DFT results

| Formula | Symmetry | Case | Functional | Remark | Result | experiment |
|---|---|---|---|---|---|---|
| Mo2O3 | Pbcn | - | r2SCAN+U | - | ρ 6.69 g cm⁻³; energy above the lowest-energy combination of other phases 8 meV per atom | - |
| Cu2ReCl6 (0001) | R-3 | slab: large | the study of adsorption in HSE06+D4 (starting from r2SCAN+rVV10's structures) | - | adsorption energy E_ads of CO calculated using HSE06 with the D4 dispersion correction -0.58 eV | - |
| Hf3ZrC3N | P63mc | - | r²SCAN | - | total magnetic moment per atom 0.00 μ_B/atom | - |
| SrCaY2Co2Ru2Si4 | P2221 | - | r²SCAN | - | formation enthalpy -0.66 eV atom⁻¹ | - |
| Cs3Sc4Se8 | R-3m | - | r2SCAN+rVV10 | with most of the surface rearranged | weighted surface energy of the Wulff shape 0.41 J m⁻²; particle flatness (Wulff model) 1.02; elongation of the equilibrium crystal habit 1; sphericity of the equilibrium crystal shape 0.93; formation energy at a particle size of 5 nm -1.699 eV atom⁻¹ | - |
| ScGeTe3 | P-31m | - | r2SCAN+rVV10 | - | ρ 5.34 g cm⁻³; energy above the lowest-energy combination of other phases -22 meV per atom; cohesion energy 3.93 eV atom⁻¹ | - |
| CsTlTe2 | C2/c | - | r2SCAN+rVV10 | - | shear modulus G 4 GPa; Young's modulus (Y) 12 GPa | - |
| LaSi | Cmcm | - | r²SCAN | - | ρ 5.37 g cm⁻³; energy above the lowest-energy combination of other phases -33 meV per atom; cohesion energy 5.11 eV atom⁻¹; electronic density of states at the Fermi level N(E_F) 0.72 per eV per atom | LaSi (Pnma): density = 5.43 g/cm³ (X-ray) |
| ScAl3C3 | P63/mmc | - | HSE06 | - | total magnetic moment per atom 0.00 μ_B/atom | - |
| RhZr4Te8 | P-3m1 | - | r²SCAN | - | shear modulus G 33 GPa; Young's modulus (Y) 80 GPa | - |
| langasite-type Ba3Zn3(TeO6)(PO4)2 | - | - | r2SCAN+rVV10 | - | formation enthalpy -2.48 eV atom⁻¹ | - |
| alpha-Ca (111) | - | - | r2SCAN+rVV10 | - | surface energy 0.57 J m⁻² | - |